r2SCAN+rVV10 predicts that the reaction PH3(g) → PH2* + H* (dissociative adsorption) at two neighbouring top atoms (bare C and bare C) on otherwise H-covered diamond(111) (0.88 nm² cell) has a P-C bond length of the newly formed bond in the product of 1.94 angstrom and a H-C bond length of the newly formed bond in the product of 1.10 angstrom.